| compound | symmetry | system | functional | remark | result |
|---|---|---|---|---|---|
| In-Ga-O in the amorphous phase (In:Ga at. ratio 3:1) | - | O atom (neighbours In at 2.15 Å (which has 5 O), In at 2.16 Å (5 O), In at 2.30 Å (6 O), In at 2.33 Å (6 O); 1.95 Å from the defect) at an O vacancy (charge +2; the missing O was bonded to 4 In; nearest metals In at 2.0 Å, In at 2.2 Å, In at 2.3 Å, In at 3.0 Å and Ga at 3.2 Å) | r²SCAN with half a core hole | such values missed their lab check; a learned potential made the glass | shift of the onset of the O K-edge absorption (relative to the same atom without the defect) -0.23 eV; shift of the centroid of the O K-edge absorption (relative to the same atom without the defect) -0.32 eV |
| shorted HfO2-based FeCAP (Pca21 phase, (111) orientation) with Cu(111) electrodes | - | 6 cation planes thick, fcc Cu strained to fit the film, abrupt single-domain model, polarization counted from cubic fluorite, planes counted from the interface that the polarization points away from | r²SCAN+rVV10 | not checked against measurements; the electrode is strained by up to 6.2%; an electrode reconstructed | mean cation Bader charge in cation plane 1 2.61 e; mean cation Bader charge in cation plane 2 2.67 e; mean cation Bader charge in cation plane 3 2.67 e; mean cation Bader charge in cation plane 4 2.67 e; mean cation Bader charge in cation plane 5 2.67 e; mean cation Bader charge in cation plane 6 2.56 e |
| Hf0.5Zr0.5O2:Sr (Pca2₁, 3.12% cation-site substitution, 1.56% of O sites vacant for charge balance) | - | (111) film, +1% biaxial strain, one Zr16Hf15SrO63 SQS | DFT (PBEsol) | not checked against measurements | mean static permittivity (at fixed strain) 25.5; static permittivity normal to the film (at fixed strain) 25.0; mean optical permittivity 5.26; static permittivity along the long axis a (at fixed strain) 22.2; static permittivity along b (at fixed strain) 27.5; static permittivity along the polar axis c (at fixed strain) 26.8 |
| amorphous InGaZnO4 generated with a cooling rate of 270 K/ps | - | O atom (bonded to 1 In and 2 Ga; 2.77 Å from the defect) at an O vacancy (charge 0; the missing O was bonded to 1 In, 1 Ga and 2 Zn; nearest metals Ga at 1.5 Å, In at 1.9 Å, Zn at 2.2 Å, Zn at 2.5 Å and In at 3.5 Å) | LAK on r²SCAN geometries | such values missed their lab check; a learned potential made the glass | quadrupole coupling C_Q of ¹⁷O 5.56 MHz |
| protonolysis reaction Ga(C2H5)3(g) + HI(g) → Ga(C2H5)2I(g) + C2H6(g) | - | - | transition-state theory with Eckart tunneling on PBE0-D3(BJ)//ωB97X-D3(BJ) | the same calculation in ωB97M-V missed its lab check on rates | log10 of the rate constant in cm³ molecule⁻¹ s⁻¹ (100 °C, high-pressure limit) -13.0; log10 of the rate constant in cm³ molecule⁻¹ s⁻¹ (200 °C, high-pressure limit) -13.1; log10 of the rate constant in cm³ molecule⁻¹ s⁻¹ (300 °C, high-pressure limit) -13.1; log10 of the rate constant in cm³ molecule⁻¹ s⁻¹ (400 °C, high-pressure limit) -13.1 |
| tungsten | Im-3m, #229 | unsupported nanowire of diameter 0.47 nm with its axis along [111], made, 3 atoms/cell | PBEsol on rescaled r²SCAN geometries | not checked against measurements | excess energy over the bulk crystal (0 K) 3.222 eV/atom; excess energy per nominal surface area (0 K) 3.85 J/m² |
| CHC_ad → C2_ad + H_ad on RhSi(011) (MnP-type, Si-terminated, axes b < a < c) | - | - | harmonic transition-state theory on RPBE//rev-vdW-DF2 | - | log10 of the forward rate constant in s⁻¹ (200 °C) -5.4; log10 of the forward rate constant in s⁻¹ (300 °C) -2.1; log10 of the forward rate constant in s⁻¹ (400 °C) 0.2; log10 of the backward rate constant in s⁻¹ (300 °C, per site at unit coverages) 4.2 |
| the gas-phase ion-pair formation e⁻ + OsO3F → OsO2F⁺ + O⁻ + e⁻ | - | - | PBE0-D3(BJ)//ωB97X-D3(BJ) | not checked against measurements | thermochemical threshold energy at 0 K 12.74 eV |
| HBr-adsorbed AlN(10-10) (surface density 1.1 HBr nm⁻², no preadsorbed species) | - | periodic surface cell, 0.93 nm² in area | r²SCAN+rVV10 | - | mean Bader charge (added H bonded to 1 N) 0.37 e; mean H-N bond length (added H bonded to 1 N) 1.022 Å |
| one H2 molecule on free-standing graphene with a divacancy whose 4 rim atoms are replaced by O | - | - | rev-vdW-DF2 on r²SCAN+rVV10 geometries | r2SCAN+rVV10 missed its lab check on the few such cases measured | adsorption energy (in its physisorption well, negative if bound) -0.073 eV |
| gaseous 4-FC6H4NH2 | - | name: 4-fluoroaniline | ωB97M-V//ωB97X-D3(BJ) | - | change in the cation's energy on relaxing from the neutral's geometry -0.42 eV |
| Hf0.5Zr0.5O2:La (Pca2₁, 6.25% cation-site substitution, 1.56% of O sites vacant for charge balance) | - | stress-free, one Hf15Zr15La2O63 SQS, most favourable unconstrained ferroelectric reversal path identified in a cell of 32 f.u. | DFT (PBEsol) | not checked against measurements | switching barrier 41.4 meV per formula unit |
| amorphous 4:1:1 indium-gallium-zinc oxide | - | O atom (bonded to 3 In; 3.47 Å from the defect) at interstitial H (charge +1; as a hydroxyl; nearest metals In at 2.4 Å, In at 2.8 Å, In at 2.8 Å, In at 2.9 Å and Ga at 3.0 Å) | LAK on r²SCAN geometries | such values missed their lab check; a learned potential made the glass | quadrupole coupling C_Q of ¹⁷O 3.36 MHz |
| gas-phase formation of Cu(C2H5) and Al(C2H5)2Cl from CuCl and Al(C2H5)3 via ligand exchange | - | - | transition-state theory with Eckart tunneling on r²SCAN-D4//ωB97X-D3(BJ) | not checked against measurements; in ωB97M-V at 300 °C it's limited by collisions, so only an upper bound; overstated, as the saddle lies below the reactants; the pair may be trapped as a complex | log10 of the rate constant in cm³ molecule⁻¹ s⁻¹ (100 °C, high-pressure limit) -9.5; log10 of the rate constant in cm³ molecule⁻¹ s⁻¹ (200 °C, high-pressure limit) -9.5; log10 of the rate constant in cm³ molecule⁻¹ s⁻¹ (300 °C, high-pressure limit) -9.4; log10 of the rate constant in cm³ molecule⁻¹ s⁻¹ (400 °C, high-pressure limit) -9.4 |
| H interstitial in 2:1:1 (In:Ga:Zn) amorphous In-Ga-Zn oxide | - | - | DD-PBE0 | a learned potential made the glass; not checked against measurements; only 8 of 32 sites gave a value; in r2SCAN it would probably ionise first at some sites; a larger cell would probably lower r2SCAN's barrier at most sites | standard deviation over sites of the lowest single-hop barrier (charge -1, from H on metal to a hydroxyl) 0.33 eV |
| wurtzite gallium nitride | P63mc, #186 | nearest-neighbor B_Ga–N_i pair, charge +2, spin 1/2, about Cs symmetry, nucleus: N with 1 B at 1.47 Å and 3 Ga at 1.98 to 2.12 Å, 2.41 Å from the atom with the most spin | r²SCAN on HSE06 geometries | in a test radical the isotropic part was over 25% off the all-electron value | isotropic ¹⁴N hyperfine coupling a 7.01 MHz; axial ¹⁴N hyperfine coupling b (A∥ = a + 2b) 1.51 MHz |